First-principles data

Crystal  Space group  Case  Theory  Remark  Result
diamond-cubic Ge  Fd-3m  C interstitial defect, at the measured lattice, charge +1, spin 1/2, about C2v symmetry, nucleus: Ge with 4 Ge at 2.43 to 2.45 Å, 5.54 Å from the atom with the most spin, mean of 4 alike  HSE06  -  net spin within the atom's Voronoi cell 0.011 electrons; PAW-sphere s spin population of the atom 0.001 electrons; site-projected net spin of p character (PAW sphere) 0.005 electrons
wurtzite AlN  P63mc  Be on Al's site next to Li on Al's site, charge -1, spin 1, about C1 symmetry, nucleus: Al with 4 N at 1.85 to 1.92 Å, 3.09 Å from the atom with the most spin  r²SCAN on HSE06 geometries  -  net spin within the atom's Voronoi cell -0.003 electrons
4H-CSi  -  Cl-Ti pair (Cl_C–Ti_Si), 4H polytype, charge +1, spin 1, on the quasi-cubic site of C and the quasi-cubic site of Si, about Cs symmetry, nucleus: Si with 4 C at 1.87 to 1.90 Å, 4.8 Å from the atom with the most spin, mean of 2 alike  HSE06  the ground state is unsure  net spin within the atom's Voronoi cell 0.018 electrons; PAW-sphere s spin population of the atom 0.003 electrons; site-projected net spin of p character (PAW sphere) 0.003 electrons; d-projected spin magnetization within the atom's PAW sphere 0.003 electrons
diamond cubic Si  Fd-3m  Au on Si's site next to interstitial vanadium (V, which isn't a vacancy), charge +1, spin 1/2, about C2v symmetry, nucleus: V with 9 Si at 2.43 to 2.77 Å and 1 Au at 2.75 Å, part of the defect and with the most spin  HSE06  the ground state is unsure; may be spin-contaminated  net spin within the atom's Voronoi cell 2.245 electrons; PAW-sphere s spin population of the atom 0.019 electrons; site-projected net spin of p character (PAW sphere) 0.021 electrons; d-projected spin magnetization within the atom's PAW sphere 2.059 electrons
cubic Y2O3  Ia-3  Hf on Y's site, charge 0, spin 1/2, on the Y site with 6 O at a mean 2.28 Å, about C1 symmetry, nucleus: Y with 6 O at 2.24 to 2.38 Å, 3.82 Å from the atom with the most spin  DD-PBE0 on HSE06 geometries  -  net spin within the atom's Voronoi cell 0.158 electrons
m-HfO2  -  In-H pair (In_Hf–H_i), charge -1, spin 1/2, about C1 symmetry, nucleus: Hf with 7 O at 2.05 to 2.23 Å, 3.35 Å from the atom with the most spin  PBEsol on HSE06 geometries  this charge is never the stable one  net spin within the atom's Voronoi cell 0.040 electrons
hexagonal La2O3  -  Sn on the La site, charge -2, spin 1/2, about C1 symmetry, nucleus: La with 7 O at 2.34 to 3.05 Å, 3.67 Å from the atom with the most spin  r²SCAN on HSE06 geometries  this charge is never the stable one  net spin within the atom's Voronoi cell 0.050 electrons
hexagonal BN  -  Si-vacancy pair (Si_B–V_N), at the measured lattice, charge +1, spin 1/2, about C2 symmetry, nucleus: Si with 2 N at 1.71 Å, part of the defect, 2.21 Å from the atom with the most spin  PBEsol on HSE06 geometries  -  net spin within the atom's Voronoi cell 0.187 electrons
tetragonal HfO4Si  I4_1/amd  Sb on the Hf site, charge 0, spin 1/2, about D2d symmetry, nucleus: Hf with 8 O at 2.11 to 2.27 Å, 3.63 Å from the atom with the most spin, mean of 4 alike  DD-PBE0 on HSE06 geometries  this charge is never the stable one  net spin within the atom's Voronoi cell -0.001 electrons
zincblende GeSi  -  Cr on the Si site, an ordered alloy, charge 0, spin 1, about Td symmetry, nucleus: Si with 4 Ge at 2.40 Å, 7.86 Å from the atom with the most spin, mean of 12 alike  HSE06  may be spin-contaminated  net spin within the atom's Voronoi cell -0.011 electrons; PAW-sphere s spin population of the atom -0.001 electrons; site-projected net spin of p character (PAW sphere) -0.004 electrons
HfZrO4  Pc  W on Hf's site next to interstitial O, polar orthorhombic phase, Hf and Zr in alternate (001) planes, charge -2, spin 1, about C1 symmetry, nucleus: W with 7 O at 1.98 to 2.28 Å, part of the defect and with the most spin  r²SCAN on HSE06 geometries  -  net spin within the atom's Voronoi cell 1.488 electrons
corundum (Al2O3)  -  N-Si pair (N_O–Si_Al), charge -1, spin 1/2, about C1 symmetry, nucleus: O with 1 Si at 1.76 Å and 3 Al at 1.88 to 2.07 Å, 1.76 Å from the atom with the most spin, mean of 2 alike  r²SCAN on HSE06 geometries  this charge is never the stable one  net spin within the atom's Voronoi cell 0.055 electrons
cubic GaP  -  Hf on the Ga site, charge -1, spin 1, about C3v symmetry, nucleus: P with 4 Ga at 2.35 to 2.36 Å, 5.98 Å from the atom with the most spin, mean of 6 alike  DD-PBE0 on HSE06 geometries  -  net spin within the atom's Voronoi cell 0.010 electrons
baddeleyite (O2Zr)  -  Ga on the Zr site, charge 0, spin 1/2, about C1 symmetry, nucleus: Zr with 7 O at 2.03 to 2.28 Å, 2.28 Å from the atom with the most spin  r²SCAN on HSE06 geometries  a lower, rearranged state exists  net spin within the atom's Voronoi cell -0.012 electrons
cubic C  Fd-3m  substitutional Hg, charge +1, spin 3/2, about Td symmetry, nucleus: Hg with 4 C at 1.94 Å, part of the defect, 1.94 Å from the atom with the most spin  DD-PBE0 on HSE06 geometries  -  net spin within the atom's Voronoi cell 0.384 electrons
antiferrodistortive O3SrTi  -  Ru on the Ti site, charge -1, spin 1/2, about C4h symmetry, nucleus: Ru with 6 O at 1.99 to 2.03 Å, part of the defect and with the most spin  PBEsol on HSE06 geometries  some of the distortion may be the host's own  net spin within the atom's Voronoi cell 0.688 electrons